Simulation summary

According to r2SCAN, the (001) surface of TiNb5Mo6 (Immm) (6.8 Å film) has a WF of 4.67 eV.
According to r2SCAN, Au$_{5}$Ag$_{6}$Ga(001) surface (#71) (17.9 Å slab) has a WF of 4.53 eV.